Task: estimate the r2SCAN meta-GGA result for Mo1 O1 S3 W1 [No. 38].
Answer: volume 16.3 Å³/atom

Task: estimate the HSE06@PBE result for the (111) surface of cubic lead(II) fluoride (17.0 Å thin film).
Answer: ionization energy 7.61 eV